First-principles data

crystal & symmetry & theory & remark & mixing energy relative to SnSe and CaSe in the Fm-3m structure [meV/atom] \\
\hline
SnCaSe2 & P4/mmm & RPA@r2SCAN & doubtful: it includes the strain energy of another functional's geometry & 6.357 \\
Sn3CaSe4 & Pm-3m & hybrid DFT (HSE06) & doubtful: it includes the strain energy of another functional's geometry & 54.38 \\